Calculated properties

Calculations on Li₂CdSn (Fm3̄m) with PET-MAD-S 1.6 (machine-learned potential) (remark: without LO-TO splitting) yield a highest optical phonon frequency at Γ of 310 cm^-1. With AM05, we obtain for VFeC (P3m1) (at 8 GPa) an average DOS within approximately ±0.2 eV of the Fermi level of 1.034 states/eV per atom, an average Fermi velocity of 2.303 10⁵ m/s, an electron spin polarization in an energy window around EF of -5.52 % and a largest atomic spin magnetic moment of 0.527 Bohr magnetons. With PW91, we obtain for ordered Zr₀.₅Ti₀.₅Si₂ (Amm2) a calculated bandgap energy of 0.0 eV. Calculations on TaNbCN (Cm) (-1.2% uniaxial strain along [100]) with PET-MAD-S 1.6 (machine-learned potential) yield a volume of 11 Å³ per atom. Calculations on TaVNbCN₂ (Amm2) with PBEsol yield an average DOS within approximately ±0.4 eV of the Fermi level of 0.305 states/eV per atom. With PBE, we obtain for Sn2CSiO8 (Cmmm) (remark: doubtful: it includes the strain energy of another functional's geometry) a formation energy from the elements of -1.3 eV atom⁻¹. With rigid-ion Morse (force field), we obtain for ordered Mg₀.₅Zn₀.₅O (R3̄m) a total energy with respect to the Cm structure of -95.47 meV per atom. With LDA (VWN), we obtain for Pt₂NiCd (C2/m) (-0.5% biaxial strain in the (010) plane) an average DOS within approximately ±0.2 eV of the Fermi level of 0.944 states/eV per atom and an average Fermi velocity of 3.426 10⁵ m/s. With LDA, we obtain for In4TeSe2S (P3m1) (remark: doubtful: the gap is so narrow that the bands may be crossed or inverted) a calculated direct gap Eg,dir of 0.158 eV. Calculations on CuPt-ordered GaAs₀.₅Sb₀.₅ (R3m) with revTPSS (remark: doubtful) yield an average DOS within approximately ±0.2 eV of the Fermi level of 0.014 states/eV per atom. With r2SCAN, we obtain for BaAl₂TiO₆ (P4/mmm) a mh* (harmonic average over directions) of 1.921 m₀. Calculations on MnHgS₂ (P4̄m2) with PET-OMat-S (machine-learned potential) (remark: not the ground state) yield a lowest optical phonon frequency at Γ (imaginary shown as negative) of 42.39 cm^-1.